Calculated properties

1. Zr₂C (P-31m, no. 162): DFT-PBEsol D(E) averaged from about 0.2 eV below to about 0.2 eV above EF 1.007 states/eV per atom
2. Rh₂Sn₃Pb (Fmm2, no. 42), at 6 GPa: r2SCAN+SOC D(E) averaged from about 0.2 eV below to about 0.2 eV above EF 0.368 states/eV per atom
3. Mg₂YSi₂ (P4/mmm, no. 123), +0.8% biaxial strain in the (001) plane: SCAN D(E) averaged from about 0.2 eV below to about 0.2 eV above EF 0.311 states/eV per atom
4. VPt (P4/mmm): DFT-PBEsol D(E) averaged from about 0.2 eV below to about 0.2 eV above EF 0.682 states/eV per atom, mean carrier speed at the Fermi energy 4.636 10⁵ m/s, orientationally averaged unscreened plasma frequency 5.725 eV, in-plane Drude plasma frequency 5.849 eV, c-axis unscreened plasma energy 5.468 eV, direction-averaged ρλ 8.374 10⁻¹⁶ Ω m²
5. CuPdAs (F-43m, no. 216): LDA (VWN) D(E) averaged from about 0.2 eV below to about 0.2 eV above EF 0.521 states/eV per atom, mean carrier speed at the Fermi energy 7.470 10⁵ m/s
6. Nb₂GeC MAX phase (P6₃/mmc, no. 194): vdW-DF2 D(E) averaged from about 0.2 eV below to about 0.2 eV above EF 0.400 states/eV per atom
7. L12 TaRh3 (Pm-3m): DFT-PBEsol D(E) averaged from about 0.2 eV below to about 0.2 eV above EF 0.517 states/eV per atom, mean carrier speed at the Fermi energy 5.390 10⁵ m/s
8. SrNi₂As₂ (I4/mmm, no. 139): SCAN D(E) averaged from about 0.2 eV below to about 0.2 eV above EF 0.609 states/eV per atom